According to DD-RSH-CAM, K on Zr's site in HfZrO4 in P-1 (an ordered alloy) has a r_min(K–O), charge state q = +1 of 2.30 Å, an off-centre displacement of the K atom at charge +1 of 0.33 Å, a r_min(K–O), charge state q = 0 of 2.30 Å, an off-centre displacement of the K atom at charge 0 of 0.24 Å, a r_min(K–O), charge state q = -1 of 2.33 Å and an off-centre displacement of the K atom at charge -1 of 0.20 Å.

According to DD-RSH-CAM, K at the Y position in Al5Y3O12 garnet has a r_min(K–O), charge state q = +1 of 2.45 Å, an off-centre displacement of the K atom at charge +1 of 0.08 Å, a r_min(K–O), charge state q = 0 of 2.46 Å, an off-centre displacement of the K atom at charge 0 of 0.00 Å, a r_min(K–O), charge state q = -1 of 2.48 Å and an off-centre displacement of the K atom at charge -1 of 0.01 Å.